{"compound": "SiMe4 adsorbed on α-cristobalite SiO2(101) with 4.9 Si-CH3 per nm²", "system": "molecular adsorbate, areal density 0.61 nm⁻²", "method": "HSE06-D3//r2SCAN+rVV10", "remark": "not checked against measurements", "adsorption energy (negative if bound) [eV]": -0.37}